In on Al's site near the interface of amorphous Al2O3 on amorphous InGa3Zn2O8, 2.3 Å into the amorphous Al2O3 from interface 2, at a site bonded to 4 O by TASK (remark: one site in one model; a metastable level in HSE06; the glass itself may hold the carrier; involves a charge at which the stack's own anions bond to each other; the same calculation in HSE06 missed its lab check) -> (+2/+1) charge transition level above the VBM of amorphous InGa3Zn2O8 0.35 eV
interstitial O near the interface of amorphous HfO2 on amorphous InGa3Zn2O8, 0.1 Å into the amorphous HfO2 from interface 2, bonded to 1 In + 2 O at charge +2, bonded to 2 Ga + 1 In + 1 Zn at charge -2 by TASK (remark: one site in one model; one charge is only metastable; the glass itself may hold the carrier; the defect moves or rebonds away from this site; its depth differs with its charge; the same calculation in HSE06 missed its lab check) -> (+2/+1) charge transition level above the VBM of amorphous InGa3Zn2O8 -0.61 eV, (+1/0) charge transition level above the VBM of amorphous InGa3Zn2O8 -0.01 eV